Q: What does DFT (PBEsol) give for P substituting for Co at the Σ9 (221)[1-10] symmetric tilt grain boundary in fluorite CoSi2 (0.79 solute atoms per nm²) (remark: not checked against measurements; the solute's site lies off the boundary plane)?
A: The ΔE_seg, most stable site, referenced to the like site in bulk CoSi2 (negative for binding) is -0.02 eV.